Computed values

hydroxylated m-HfO2(-111) slab with 2.3 singly coordinated and 2.3 bridge-bonded OH groups per nm² of surface, surface Hf atom (bonded to 7 O; 1.8 Å below the adsorbate-free surface's top heavy atom) beside reacted CF3COOH (split into C2F3O2 (on Hf) and H (on O)), at a coverage of 0.76/nm² by r2SCAN on r2SCAN+rVV10 geometries (remark: other products may be lower) → atoms-in-molecules (AIM) charge on Hf in the ground state 2.67 e, Bader charge on Hf in the core-hole state, including the charge of the hole 2.81 e